Formula  Case  Functional  Remark  Result
a-HfO₂ with Ru(0001) top and bottom electrodes  Ru atom (bonded to 9 Ru at 2.54 to 2.75 Å and 1 Hf at 2.69 Å; in the electrode's outer plane) in a stack  PBEsol ΔSCF on r2SCAN geometries  atoms' shifts narrowly missed their lab check; one small model of the interface; the stack has a lower, rebuilt form  difference of the Ru 3d binding energy from that of gaseous RuO4 (the solid's counted from the Fermi level, and the gas's from the vacuum level) -15.07 eV; core-level Ru 3d binding-energy shift (relative to the mean line inside the electrode) -0.49 eV; initial-state part of the Ru 3d shift (relative to the mean line inside the electrode) -0.45 eV; final-state (screening) part of the Ru 3d shift (relative to the mean line inside the electrode) -0.04 eV
amorphous SiO₂ film with Ru(0001) top and bottom electrodes and 1.1 × 10¹⁴ cm⁻² of extra oxygen  Ru atom (bonded to 9 Ru at 2.55 to 2.75 Å; in the electrode's outer plane) in a stack  r2SCAN ΔSCF  atoms' shifts narrowly missed their lab check; one small model of the interface  difference of the Ru 3d binding energy from that of gaseous RuO4 (the solid's counted from the Fermi level, and the gas's from the vacuum level) -15.58 eV; core-level Ru 3d binding-energy shift (relative to the mean line inside the electrode) -0.46 eV